Calculated properties

At the r2SCAN-D4/SMD//B3LYP-D4 with 12 explicit outer waters level, the reaction of [Mn(C<sub>2</sub>H<sub>4</sub>NO<sub>2</sub>)(H<sub>2</sub>O)<sub>4</sub>]⁺ with C<sub>2</sub>H<sub>4</sub>NO<sub>2</sub>⁻ in water yielding dissolved [Mn(C<sub>2</sub>H<sub>4</sub>NO<sub>2</sub>)<sub>2</sub>(H<sub>2</sub>O)<sub>2</sub>] plus 2 H<sub>2</sub>O (ligand, in any protonation state: glycinate) (remark: the same calculation in ωB97M-V/SMD missed its lab check; the method's mean absolute error on like measurements is 2.9 log units) shows a log10 of the complex formation constant at 25 °C of 1.3.